crystal, space group, theory, remark, result
Zr₃GaCN, "P-3m1, No. 164", r²SCAN, -, mean Bader basin volume (Zr) 13.2 Å³; mean Bader basin volume (Ga) 24.5 Å³; mean Bader basin volume (C) 14.3 Å³; mean Bader basin volume (N) 12.8 Å³
Rb₂HfO₂(OH)₂, "C2/m, No. 12", r²SCAN, -, computed least direct gap 4.60 eV; computed band gap with spin-orbit coupling 4.51 eV
Sc₅Si₃, "I4/mcm, No. 140", r²SCAN, -, nearest neighbours (Sc–Sc) 2.72 Å; nearest neighbours (Si–Si) 2.72 Å; nearest neighbours (Sc–Si) 2.75 Å
LaLuNi2Al4, Amm2, r²SCAN, -, mean Bader basin volume (La) 22.1 Å³; mean Bader basin volume (Lu) 16.8 Å³; mean Bader basin volume (Ni) 26.3 Å³; mean Bader basin volume (Al) 13.9 Å³
double perovskite La2CuIrO6, P-1, r2SCAN+U, -, states at the Fermi level per eV per atom of its element (La 5d) 0.009; states at the Fermi level per eV per atom of its element (La 4f) 0.005; states at the Fermi level per eV per atom of its element (Cu 3d) 0.015; states at the Fermi level per eV per atom of its element (Ir 5d) 0.35; states at the Fermi level per eV per atom of its element (O 2p) 0.037
C12H11N5O, P21, r2SCAN+rVV10, -, electron mass (along b) 9.0 m_e; electron mass (at 8° from the normal to the bc plane) 29 m_e
Ti₆FeS₂, "P-62m, No. 189", r²SCAN, -, interband ε2 (0.5 eV) 62; interband ε2 (0.75 eV) 54; interband ε2 (1 eV) 42; interband ε2 (1.25 eV) 35; interband ε2 (1.5 eV) 33; interband ε2 (2 eV) 26
CsGa₃, "I-4m2, No. 119", r²SCAN, -, bulk over shear modulus 1.16; longitudinal sound speed 3.75 km/s; transverse sound speed 2.37 km/s; mean sound speed 2.61 km/s; Debye temperature 262 K; minimum lattice thermal conductivity 0.54 W/(m K)
Y₃Ni₇Rh₂, "R-3m, No. 166", r²SCAN, -, net moment 0.24 μB per atom
CeNi₂Si₂, "I4/mmm, No. 139", r²SCAN, -, interband ε2 (0.5 eV) 56; interband ε2 (0.75 eV) 39; interband ε2 (1 eV) 36; interband ε2 (1.25 eV) 32; interband ε2 (1.5 eV) 27; interband ε2 (2 eV) 12
LiPdRhF₆, "P-31c, No. 163", r2SCAN shifted to the HSE06 gap, -, onset of direct absorption at 1 per μm 3.40 eV; computed onset above band gap 0.01 eV; onset of direct absorption at 10 per μm 3.41 eV; direct absorption at 589 nm 0.00 per μm; efficiency of an ideal solar cell 0.5 μm thick by direct absorption 1.7 %
Cs₂HfIBr₅, "I4mm, No. 107", r2SCAN+rVV10, -, mean electron mass 1.60 electron masses
Nb12IrAu3, Pmmm, r²SCAN, -, resistivity times mean free path along worst axis 15.5 ×10⁻¹⁶ Ω m²
Ta₄NiAl, "P4/mcc, No. 124", r²SCAN, "metallic, and in good metals electrons carry most of the heat", bulk over shear modulus 1.74; longitudinal sound speed 5.13 km/s; transverse sound speed 2.93 km/s; mean sound speed 3.25 km/s; Debye temperature 382 K; minimum lattice thermal conductivity 0.95 W/(m K)
Cs₃Nb₂Cl₉, "P6₃/mmc, No. 194", r2SCAN+rVV10 shifted to the HSE06 gap, -, computed onset above band gap 0.04 eV; onset of direct absorption at 10 per μm 1.42 eV; direct absorption at 589 nm 0.24 per μm; efficiency of an ideal solar cell 0.5 μm thick by direct absorption 21.4 %
Mg₂IrIn, "P4/mmm, No. 123", r²SCAN, -, "electrons per atom (filled shells, Ir 5d) 8.6; band centre from the Fermi level (filled shells, Ir 5d) -2.23 eV; electrons per atom (filled shells, In 5s) 1.4; band centre from the Fermi level (filled shells, In 5s) -5.53 eV; electrons per atom (filled shells, In 5p) 2.6; band centre from the Fermi level (filled shells, In 5p) -3.18 eV"